Relaxed structures from a DFT study of a Si vacancy near the interface of pseudomorphic Ge on Si(001)

They can include metastable forms and reference structures, such as a clean host or a free molecule. Learned potentials proposed many of the starting structures, and made any amorphous part.

A periodic cell (Ge120Si119), relaxed in r2SCAN:
239
Lattice="12.174 0 0 0 12.174 0 0 0 33.8162" pbc="T T T"
Ge 7.913 0.608 0.716
Ge 11.565 1.826 0.716
Ge 3.042 3.043 0.716
Ge 6.695 4.261 0.716
Ge 10.348 5.479 0.717
Ge 1.825 6.697 0.716
Ge 5.477 7.914 0.716
Ge 9.131 9.131 0.716
Ge 0.608 10.348 0.716
Ge 4.259 11.565 0.716
Ge -0.001 0 2.18
Ge 3.651 1.217 2.179
Ge 7.304 2.435 2.179
Ge 10.956 3.652 2.179
Ge 2.433 4.87 2.179
Ge 6.086 6.088 2.179
Ge 9.739 7.306 2.179
Ge 1.217 8.523 2.18
Ge 4.868 9.74 2.18
Ge 8.521 10.956 2.18
Ge 1.824 0.61 3.637
Ge 5.478 1.826 3.635
Ge 9.13 3.043 3.635
Ge 0.608 4.262 3.636
Ge 4.259 5.48 3.635
Ge 7.912 6.697 3.634
Ge 11.565 7.914 3.637
Ge 3.043 9.133 3.638
Ge 6.695 10.349 3.636
Ge 10.347 11.565 3.638
Ge 6.087 0.001 5.095
Ge 9.737 1.218 5.096
Ge 1.216 2.436 5.097
Ge 4.868 3.653 5.092
Ge 8.522 4.871 5.092
Ge -0.001 6.087 5.097
Ge 3.652 7.306 5.096
Ge 7.303 8.523 5.095
Ge 10.957 9.739 5.098
Ge 2.433 10.959 5.098
Ge 6.695 4.262 6.548
Ge 7.911 0.61 6.556
Ge 11.562 1.826 6.555
Ge 3.043 3.044 6.554
Ge 10.346 5.48 6.554
Ge 1.827 6.698 6.555
Ge 5.478 7.915 6.556
Ge 9.129 9.129 6.554
Ge 0.608 10.349 6.559
Ge 4.26 11.569 6.555
Ge 0 0.004 8.018
Ge 3.655 1.221 8.017
Ge 7.302 2.441 8.011
Ge 10.952 3.653 8.012
Ge 2.437 4.871 8.012
Ge 6.087 6.084 8.011
Ge 9.735 7.304 8.017
Ge 1.216 8.521 8.018
Ge 4.866 9.741 8.013
Ge 8.523 10.957 8.013
Ge 1.829 0.61 9.476
Ge 5.479 1.834 9.477
Ge 9.121 3.055 9.473
Ge 0.607 4.263 9.464
Ge 4.268 5.47 9.473
Ge 7.91 6.691 9.477
Ge 11.561 7.916 9.476
Ge 3.044 9.128 9.476
Ge 6.695 10.349 9.471
Ge 10.345 11.571 9.476
Ge 6.1 0.005 10.93
Ge 9.731 1.231 10.928
Ge 1.221 2.445 10.927
Ge 12.168 6.081 10.927
Ge 3.658 7.294 10.929
Ge 7.29 8.519 10.931
Ge 10.958 9.745 10.935
Ge 2.432 10.954 10.935
Ge 4.872 3.651 10.951
Ge 8.518 4.874 10.951
Ge 7.918 0.615 12.405
Ge 11.557 1.859 12.374
Ge 3.039 3.038 12.403
Ge 6.695 4.262 12.421
Ge 10.351 5.487 12.404
Ge 1.832 6.666 12.374
Ge 5.471 7.909 12.405
Ge 9.12 9.134 12.386
Ge 0.608 10.35 12.403
Ge 4.271 11.565 12.386
Ge 12.155 0.037 13.823
Ge 1.235 8.489 13.823
Ge 3.645 1.199 13.853
Ge 7.303 2.426 13.882
Ge 10.956 3.663 13.871
Ge 2.433 4.862 13.871
Ge 6.087 6.098 13.882
Ge 9.745 7.326 13.854
Ge 4.866 9.748 13.858
Ge 8.524 10.95 13.858
Ge 1.809 0.568 15.311
Ge 5.452 1.819 15.328
Ge 9.142 3.02 15.338
Ge 0.608 4.262 15.343
Ge 4.248 5.504 15.338
Ge 7.938 6.705 15.329
Ge 11.582 7.957 15.312
Ge 3.01 9.179 15.314
Ge 6.695 10.349 15.326
Ge 10.38 11.52 15.314
Ge 9.724 1.155 16.784
Ge 1.186 2.392 16.785
Ge 4.848 3.66 16.786
Ge 8.542 4.864 16.786
Ge 0.029 6.132 16.785
Ge 3.665 7.369 16.785
Ge 7.434 8.567 16.789
Ge 11.373 9.868 16.817
Ge 2.016 10.831 16.816
Ge 5.955 12.13 16.789
Si 7.853 0.562 18.174
Si 11.607 1.596 18.213
Si 2.993 3.097 18.182
Si 6.695 4.261 18.178
Si 10.397 5.425 18.182
Si 1.783 6.926 18.213
Si 5.537 7.961 18.174
Si 9.364 9.178 18.152
Si 4.025 11.518 18.152
Si 3.595 1.229 19.524
Si 7.294 2.416 19.521
Si 10.995 3.536 19.512
Si 2.395 4.987 19.513
Si 6.096 6.106 19.521
Si 9.794 7.293 19.524
Si 4.831 9.764 19.526
Si 8.558 10.932 19.526
Si 1.106 8.865 19.553
Si 0.108 11.83 19.551
Si 1.805 0.579 20.908
Si 5.457 1.814 20.869
Si 9.138 3.019 20.874
Si 0.608 4.261 20.877
Si 4.252 5.503 20.874
Si 7.933 6.707 20.87
Si 11.585 7.941 20.909
Si 3.015 9.155 20.906
Si 6.695 10.348 20.865
Si 10.374 11.54 20.906
Si 6.094 -0.001 22.238
Si 9.754 1.209 22.249
Si 1.213 2.434 22.245
Si 4.858 3.655 22.224
Si 8.532 4.866 22.224
Si 0.003 6.087 22.246
Si 3.636 7.312 22.249
Si 7.295 8.522 22.238
Si 10.927 9.726 22.294
Si 2.463 10.97 22.293
Si 7.919 0.607 23.602
Si 11.567 1.832 23.613
Si 3.046 3.04 23.601
Si 6.695 4.261 23.581
Si 10.345 5.481 23.601
Si 1.823 6.689 23.613
Si 5.471 7.915 23.602
Si 9.102 9.125 23.633
Si 0.608 10.348 23.618
Si 4.288 11.571 23.633
Si 0.001 0.003 24.974
Si 3.662 1.226 24.975
Si 7.305 2.44 24.956
Si 10.955 3.658 24.969
Si 2.436 4.863 24.969
Si 6.086 6.081 24.956
Si 9.728 7.296 24.975
Si 1.215 8.518 24.974
Si 4.879 9.735 24.98
Si 8.511 10.96 24.98
Si 1.831 0.611 26.329
Si 5.486 1.834 26.331
Si 9.127 3.046 26.325
Si 0.608 4.261 26.329
Si 4.264 5.475 26.325
Si 7.904 6.687 26.332
Si 11.56 7.91 26.329
Si 3.044 9.128 26.33
Si 6.695 10.348 26.345
Si 10.346 11.567 26.331
Si 6.085 0.004 27.695
Si 9.736 1.22 27.689
Si 1.217 2.435 27.691
Si 4.873 3.655 27.694
Si 8.518 4.866 27.694
Si -0.001 6.086 27.691
Si 3.655 7.301 27.688
Si 7.306 8.517 27.695
Si 10.954 9.739 27.689
Si 2.436 10.956 27.689
Si 11.563 1.827 29.049
Si 1.827 6.695 29.049
Si 0.608 10.348 29.048
Si 7.913 0.61 29.053
Si 3.044 3.044 29.05
Si 6.695 4.261 29.057
Si 10.347 5.477 29.05
Si 5.478 7.911 29.053
Si 9.132 9.128 29.053
Si 4.259 11.567 29.053
Si 12.172 0 30.409
Si 3.65 1.219 30.413
Si 7.304 2.434 30.415
Si 10.956 3.652 30.412
Si 2.435 4.87 30.411
Si 6.087 6.088 30.415
Si 9.74 7.303 30.413
Si 1.218 8.522 30.409
Si 4.869 9.74 30.411
Si 8.521 10.956 30.411
Si 1.824 0.609 31.772
Si 5.477 1.825 31.774
Si 9.13 3.043 31.774
Si 0.608 4.261 31.773
Si 4.26 5.478 31.774
Si 7.914 6.696 31.774
Si 11.567 7.913 31.772
Si 3.043 9.131 31.772
Si 6.695 10.348 31.773
Si 10.347 11.565 31.772
Si 6.086 -0.001 33.129
Si 9.739 1.217 33.129
Si 1.216 2.435 33.129
Si 4.869 3.652 33.13
Si 8.522 4.87 33.13
Si 0 6.087 33.129
Si 3.651 7.305 33.129
Si 7.304 8.522 33.129
Si 10.957 9.739 33.128
Si 2.433 10.957 33.128

A periodic cell (Ge120Si119), relaxed in HSE06:
239
Lattice="12.174 0 0 0 12.174 0 0 0 33.8162" pbc="T T T"
Ge 7.912 0.608 0.7
Ge 11.564 1.826 0.701
Ge 3.042 3.044 0.701
Ge 6.695 4.261 0.7
Ge 10.348 5.479 0.701
Ge 1.825 6.697 0.701
Ge 5.477 7.914 0.7
Ge 9.131 9.131 0.7
Ge 0.608 10.348 0.701
Ge 4.259 11.565 0.7
Ge 12.172 0 2.167
Ge 3.65 1.217 2.166
Ge 7.303 2.435 2.166
Ge 10.956 3.652 2.166
Ge 2.433 4.87 2.166
Ge 6.086 6.088 2.166
Ge 9.739 7.306 2.166
Ge 1.217 8.523 2.167
Ge 4.868 9.74 2.167
Ge 8.521 10.956 2.167
Ge 1.824 0.609 3.628
Ge 5.477 1.825 3.625
Ge 9.13 3.043 3.625
Ge 0.608 4.261 3.627
Ge 4.259 5.48 3.625
Ge 7.912 6.697 3.625
Ge 11.565 7.914 3.628
Ge 3.043 9.133 3.628
Ge 6.695 10.348 3.627
Ge 10.346 11.564 3.628
Ge 6.086 0.001 5.09
Ge 9.736 1.216 5.09
Ge 1.216 2.436 5.091
Ge 4.867 3.652 5.085
Ge 8.522 4.871 5.085
Ge -0.001 6.087 5.091
Ge 3.653 7.306 5.089
Ge 7.303 8.522 5.09
Ge 10.957 9.738 5.092
Ge 2.432 10.959 5.092
Ge 6.694 4.262 6.543
Ge 7.91 0.61 6.554
Ge 11.561 1.825 6.551
Ge 3.043 3.043 6.551
Ge 10.345 5.48 6.551
Ge 1.828 6.698 6.551
Ge 5.479 7.913 6.554
Ge 9.129 9.129 6.552
Ge 0.607 10.349 6.556
Ge 4.26 11.568 6.552
Ge -0.001 0.003 8.017
Ge 3.655 1.22 8.018
Ge 7.3 2.442 8.011
Ge 10.95 3.652 8.011
Ge 2.439 4.871 8.011
Ge 6.089 6.082 8.011
Ge 9.734 7.303 8.018
Ge 1.216 8.52 8.017
Ge 4.867 9.74 8.014
Ge 8.523 10.957 8.014
Ge 1.829 0.609 9.478
Ge 5.48 1.833 9.482
Ge 9.119 3.057 9.476
Ge 0.607 4.262 9.463
Ge 4.27 5.466 9.476
Ge 7.909 6.69 9.482
Ge 11.561 7.915 9.478
Ge 3.044 9.126 9.479
Ge 6.695 10.349 9.474
Ge 10.345 11.572 9.479
Ge 6.103 0.005 10.937
Ge 9.729 1.233 10.932
Ge 1.223 2.446 10.93
Ge 12.166 6.077 10.93
Ge 3.66 7.291 10.933
Ge 7.287 8.519 10.938
Ge 10.957 9.745 10.939
Ge 2.433 10.952 10.939
Ge 4.873 3.65 10.96
Ge 8.516 4.874 10.961
Ge 7.921 0.616 12.415
Ge 11.556 1.867 12.376
Ge 3.039 3.036 12.414
Ge 6.695 4.262 12.437
Ge 10.351 5.489 12.415
Ge 1.833 6.658 12.376
Ge 5.469 7.907 12.416
Ge 9.118 9.134 12.391
Ge 0.608 10.349 12.408
Ge 4.272 11.563 12.391
Ge 12.153 0.043 13.82
Ge 1.237 8.482 13.821
Ge 3.647 1.194 13.864
Ge 7.304 2.424 13.899
Ge 10.957 3.665 13.885
Ge 2.433 4.859 13.885
Ge 6.086 6.1 13.899
Ge 9.743 7.33 13.866
Ge 4.867 9.75 13.869
Ge 8.523 10.948 13.869
Ge 1.8 0.576 15.314
Ge 5.45 1.819 15.345
Ge 7.94 6.705 15.345
Ge 11.591 7.948 15.315
Ge 3.008 9.168 15.317
Ge 6.695 10.349 15.341
Ge 10.383 11.53 15.316
Ge 9.146 3.018 15.357
Ge 0.608 4.262 15.364
Ge 4.244 5.506 15.357
Ge 9.721 1.148 16.804
Ge 1.184 2.387 16.805
Ge 4.845 3.661 16.804
Ge 8.544 4.862 16.804
Ge 0.032 6.136 16.805
Ge 3.669 7.377 16.805
Ge 7.45 8.573 16.806
Ge 11.395 9.875 16.801
Ge 1.993 10.823 16.801
Ge 5.939 12.124 16.806
Si 7.844 0.555 18.19
Si 11.616 1.557 18.233
Si 2.986 3.109 18.202
Si 6.695 4.261 18.195
Si 10.403 5.413 18.202
Si 1.774 6.965 18.233
Si 5.546 7.967 18.19
Si 9.39 9.182 18.169
Si 4 11.514 18.168
Si 3.589 1.234 19.537
Si 7.294 2.414 19.534
Si 11.003 3.514 19.526
Si 2.387 5.008 19.526
Si 6.096 6.109 19.534
Si 9.802 7.288 19.537
Si 4.828 9.768 19.539
Si 8.562 10.929 19.539
Si 1.088 8.925 19.585
Si 0.128 11.769 19.583
Si 1.811 0.571 20.925
Si 5.455 1.812 20.877
Si 9.14 3.016 20.882
Si 0.608 4.261 20.886
Si 4.25 5.506 20.883
Si 7.935 6.71 20.877
Si 11.58 7.949 20.927
Si 3.017 9.166 20.924
Si 6.695 10.348 20.873
Si 10.373 11.529 20.923
Si 6.097 0 22.244
Si 1.211 2.433 22.25
Si 4.856 3.656 22.226
Si 8.534 4.866 22.226
Si 7.293 8.522 22.244
Si 9.76 1.208 22.254
Si 0.005 6.088 22.251
Si 3.631 7.313 22.255
Si 10.92 9.723 22.315
Si 2.47 10.973 22.315
Si 7.922 0.606 23.603
Si 11.568 1.834 23.618
Si 3.046 3.038 23.602
Si 6.695 4.261 23.58
Si 10.344 5.484 23.602
Si 1.822 6.688 23.619
Si 5.468 7.916 23.604
Si 9.094 9.123 23.645
Si 0.608 10.348 23.626
Si 4.296 11.573 23.645
Si 0.002 0.004 24.976
Si 3.664 1.228 24.979
Si 7.306 2.441 24.953
Si 10.955 3.661 24.968
Si 2.435 4.861 24.968
Si 6.084 6.081 24.953
Si 9.726 7.294 24.979
Si 1.214 8.518 24.977
Si 4.881 9.734 24.984
Si 8.509 10.962 24.984
Si 1.832 0.612 26.328
Si 5.489 1.836 26.329
Si 9.127 3.048 26.321
Si 0.608 4.261 26.327
Si 4.263 5.474 26.321
Si 7.901 6.686 26.33
Si 11.558 7.91 26.328
Si 3.044 9.128 26.329
Si 6.695 10.348 26.347
Si 10.346 11.568 26.329
Si 6.084 0.006 27.691
Si 9.736 1.222 27.683
Si 1.217 2.436 27.686
Si 4.874 3.656 27.688
Si 8.517 4.866 27.688
Si -0.001 6.086 27.686
Si 3.655 7.3 27.683
Si 7.306 8.516 27.691
Si 10.954 9.739 27.685
Si 2.436 10.957 27.685
Si 7.913 0.611 29.045
Si 11.563 1.827 29.041
Si 3.044 3.045 29.042
Si 6.695 4.261 29.05
Si 10.346 5.477 29.042
Si 1.827 6.695 29.041
Si 5.477 7.911 29.045
Si 9.132 9.128 29.045
Si 0.608 10.348 29.04
Si 4.258 11.568 29.045
Si 12.172 0 30.398
Si 3.649 1.22 30.402
Si 7.303 2.434 30.405
Si 10.955 3.652 30.4
Si 2.435 4.87 30.4
Si 6.087 6.088 30.405
Si 9.741 7.303 30.402
Si 1.218 8.522 30.398
Si 4.869 9.74 30.4
Si 8.521 10.956 30.4
Si 1.823 0.61 31.758
Si 5.476 1.826 31.761
Si 9.13 3.044 31.76
Si 0.608 4.261 31.758
Si 4.26 5.479 31.76
Si 7.914 6.697 31.761
Si 11.567 7.913 31.758
Si 3.043 9.132 31.758
Si 6.695 10.348 31.758
Si 10.347 11.565 31.758
Si 6.085 -0.001 33.112
Si 9.739 1.217 33.112
Si 1.215 2.435 33.112
Si 4.868 3.652 33.113
Si 8.522 4.87 33.113
Si 0 6.087 33.112
Si 3.651 7.306 33.112
Si 7.304 8.523 33.112
Si 10.957 9.739 33.111
Si 2.433 10.957 33.111

A periodic cell (Ge120Si119, charge -1, net moment 1 μB), relaxed in HSE06:
239
Lattice="12.174 0 0 0 12.174 0 0 0 33.8162" pbc="T T T"
Ge 7.913 0.608 0.7
Ge 11.565 1.825 0.7
Ge 3.043 3.044 0.7
Ge 6.695 4.261 0.699
Ge 10.347 5.479 0.7
Ge 1.825 6.697 0.7
Ge 5.477 7.914 0.7
Ge 9.13 9.131 0.699
Ge 0.608 10.348 0.7
Ge 4.26 11.566 0.699
Ge -0.001 0 2.168
Ge 3.651 1.217 2.167
Ge 7.304 2.435 2.166
Ge 10.957 3.652 2.167
Ge 2.433 4.871 2.167
Ge 6.086 6.088 2.166
Ge 9.739 7.305 2.167
Ge 1.217 8.523 2.168
Ge 4.869 9.741 2.167
Ge 8.521 10.956 2.167
Ge 1.825 0.609 3.629
Ge 5.478 1.826 3.627
Ge 9.131 3.043 3.627
Ge 0.608 4.261 3.629
Ge 4.259 5.48 3.627
Ge 7.912 6.697 3.627
Ge 11.565 7.914 3.629
Ge 3.044 9.133 3.629
Ge 6.695 10.349 3.629
Ge 10.346 11.563 3.629
Ge 6.087 0.001 5.093
Ge 9.736 1.216 5.092
Ge 1.217 2.435 5.093
Ge 4.868 3.653 5.089
Ge 8.523 4.87 5.089
Ge -0.001 6.088 5.093
Ge 3.654 7.307 5.092
Ge 7.303 8.522 5.093
Ge 10.956 9.739 5.095
Ge 2.434 10.958 5.095
Ge 6.695 4.262 6.548
Ge 7.911 0.61 6.559
Ge 11.563 1.824 6.553
Ge 3.045 3.042 6.555
Ge 10.345 5.481 6.555
Ge 1.827 6.699 6.553
Ge 5.479 7.913 6.559
Ge 9.128 9.129 6.557
Ge 0.608 10.349 6.559
Ge 4.262 11.568 6.557
Ge 0 0.002 8.022
Ge 3.656 1.219 8.024
Ge 7.299 2.441 8.019
Ge 10.951 3.651 8.013
Ge 2.439 4.872 8.013
Ge 6.091 6.082 8.018
Ge 9.734 7.304 8.024
Ge 1.216 8.521 8.022
Ge 4.869 9.741 8.022
Ge 8.521 10.956 8.021
Ge 1.83 0.607 9.485
Ge 5.481 1.829 9.492
Ge 9.121 3.057 9.481
Ge 0.608 4.262 9.465
Ge 4.269 5.466 9.48
Ge 7.909 6.694 9.492
Ge 11.561 7.917 9.485
Ge 3.044 9.129 9.485
Ge 6.695 10.349 9.487
Ge 10.346 11.569 9.485
Ge 9.728 1.23 10.936
Ge 1.223 2.447 10.933
Ge 12.168 6.077 10.933
Ge 3.662 7.293 10.936
Ge 6.098 0.002 10.955
Ge 4.868 3.648 10.965
Ge 8.523 4.876 10.966
Ge 7.293 8.522 10.955
Ge 10.959 9.745 10.951
Ge 2.432 10.952 10.951
Ge 7.924 0.613 12.425
Ge 11.556 1.863 12.377
Ge 3.036 3.03 12.424
Ge 6.695 4.262 12.432
Ge 10.355 5.495 12.424
Ge 1.835 6.661 12.377
Ge 5.467 7.911 12.424
Ge 9.124 9.138 12.412
Ge 0.608 10.349 12.422
Ge 4.266 11.559 12.412
Ge 12.149 0.046 13.83
Ge 1.241 8.478 13.83
Ge 3.627 1.189 13.887
Ge 7.294 2.425 13.896
Ge 10.955 3.662 13.883
Ge 2.435 4.862 13.883
Ge 6.096 6.098 13.896
Ge 9.764 7.336 13.888
Ge 4.859 9.742 13.892
Ge 8.532 10.955 13.893
Ge 1.784 0.558 15.346
Ge 5.447 1.809 15.348
Ge 9.133 3.029 15.35
Ge 4.257 5.494 15.35
Ge 7.943 6.715 15.348
Ge 11.608 7.967 15.347
Ge 3 9.156 15.344
Ge 10.392 11.541 15.345
Ge 0.608 4.262 15.356
Ge 6.695 10.349 15.352
Ge 9.706 1.178 16.806
Ge 1.168 2.397 16.804
Ge 4.847 3.65 16.804
Ge 8.543 4.874 16.804
Ge 0.047 6.126 16.804
Ge 3.683 7.346 16.806
Ge 7.471 8.582 16.819
Ge 11.441 9.907 16.84
Ge 1.95 10.791 16.838
Ge 5.918 12.115 16.818
Si 7.831 0.567 18.188
Si 11.564 1.688 18.25
Si 2.999 3.052 18.199
Si 6.695 4.261 18.193
Si 10.39 5.47 18.199
Si 5.559 7.956 18.188
Si 9.41 9.218 18.184
Si 3.98 11.478 18.184
Si 1.825 6.834 18.25
Si 3.581 1.198 19.543
Si 7.287 2.42 19.538
Si 10.973 3.602 19.529
Si 2.417 4.921 19.529
Si 6.102 6.103 19.538
Si 9.808 7.324 19.543
Si 1.152 8.771 19.489
Si 4.826 9.739 19.545
Si 8.562 10.957 19.545
Si 0.062 11.924 19.488
Si 1.761 0.584 20.897
Si 5.447 1.805 20.876
Si 9.131 3.033 20.887
Si 0.608 4.261 20.896
Si 4.258 5.489 20.887
Si 7.942 6.717 20.876
Si 11.628 7.937 20.898
Si 3.002 9.114 20.9
Si 6.694 10.348 20.866
Si 10.386 11.582 20.9
Si 4.859 3.647 22.233
Si 8.53 4.875 22.233
Si 7.297 8.526 22.241
Si 6.091 12.17 22.241
Si 9.745 1.218 22.258
Si 1.211 2.43 22.252
Si 0.004 6.091 22.252
Si 3.644 7.304 22.257
Si 10.947 9.738 22.256
Si 2.442 10.958 22.256
Si 7.913 0.613 23.605
Si 11.563 1.835 23.616
Si 3.04 3.043 23.604
Si 6.695 4.261 23.586
Si 10.35 5.479 23.605
Si 1.826 6.686 23.616
Si 5.476 7.91 23.605
Si 9.122 9.133 23.608
Si 0.607 10.348 23.607
Si 4.266 11.563 23.608
Si 0 0.001 24.965
Si 3.657 1.219 24.962
Si 7.301 2.44 24.959
Si 10.953 3.657 24.972
Si 2.437 4.864 24.971
Si 6.088 6.082 24.959
Si 9.732 7.303 24.963
Si 1.215 8.521 24.965
Si 4.873 9.737 24.965
Si 8.516 10.959 24.966
Si 1.828 0.61 26.32
Si 5.479 1.832 26.323
Si 9.126 3.045 26.323
Si 0.608 4.261 26.327
Si 4.263 5.477 26.323
Si 7.911 6.69 26.323
Si 11.561 7.912 26.32
Si 3.043 9.13 26.321
Si 6.695 10.348 26.326
Si 10.346 11.566 26.321
Si 6.086 0.003 27.68
Si 9.736 1.217 27.68
Si 1.217 2.434 27.682
Si 4.87 3.654 27.684
Si 8.52 4.868 27.684
Si 12.172 6.088 27.681
Si 3.654 7.305 27.68
Si 7.303 8.519 27.68
Si 10.954 9.739 27.679
Si 2.435 10.957 27.679
Si 7.911 0.609 29.04
Si 11.563 1.825 29.038
Si 3.042 3.045 29.04
Si 6.695 4.261 29.043
Si 10.347 5.478 29.04
Si 1.826 6.697 29.038
Si 5.478 7.913 29.04
Si 9.13 9.129 29.038
Si 0.608 10.348 29.036
Si 4.26 11.567 29.038
Si 12.172 -0.001 30.396
Si 3.651 1.218 30.398
Si 7.304 2.434 30.399
Si 10.956 3.651 30.398
Si 2.433 4.871 30.397
Si 6.086 6.088 30.399
Si 9.739 7.304 30.398
Si 1.217 8.523 30.396
Si 4.869 9.741 30.396
Si 8.52 10.955 30.396
Si 1.824 0.609 31.755
Si 5.477 1.826 31.757
Si 9.13 3.043 31.757
Si 0.608 4.261 31.757
Si 4.259 5.479 31.757
Si 7.913 6.696 31.757
Si 11.565 7.913 31.755
Si 3.043 9.132 31.755
Si 6.695 10.348 31.756
Si 10.347 11.565 31.755
Si 6.086 0 33.11
Si 9.739 1.216 33.11
Si 1.217 2.435 33.11
Si 4.868 3.653 33.11
Si 8.521 4.87 33.11
Si -0.001 6.088 33.11
Si 3.651 7.306 33.11
Si 7.303 8.522 33.11
Si 10.956 9.739 33.11
Si 2.434 10.957 33.11
